Computed values

pair of neutral Ne and Sc atoms in vacuum, lowest electronic state found, relative to the separate atoms
functional: scalar-relativistic MP2
remark: not checked against measurements
interaction potential at an internuclear distance of 0.9 Å: 70.61 eV
interaction potential at an internuclear distance of 1 Å: 48.23 eV
interaction potential at an internuclear distance of 1.1 Å: 32.68 eV
interaction potential at an internuclear distance of 1.2 Å: 21.71 eV
interaction potential at an internuclear distance of 1.3 Å: 14.19 eV
interaction potential at an internuclear distance of 1.4 Å: 9.201 eV